DFT results

r²SCAN run on Sc3Mn3Se8 (R-3m) finished: hole effective mass m_h* in the (001) plane = 1.5 m_e, hole eff. mass (c direction) = 1.2 m_e
r²SCAN run on SnPt6La2Si (Pmmn) finished: average volume per atom = 20.9 Å3/atom